Calculations on holes in beta-gallium(II) sulfide (#194) with r2SCAN + SOC yield a thermopower at 900 K for a doping level of 1e+21 cm⁻³ of 82 μV K⁻¹.
Calculations on conduction-band electrons in F6 Hf1 Mg1 (#148) with HSE06 + SOC yield a thermopower at 900 K for a doping level of 1e+20 cm⁻³ of -413 μV K⁻¹ and a thermopower at 900 K for a doping level of 1e+21 cm⁻³ of -239 μV K⁻¹.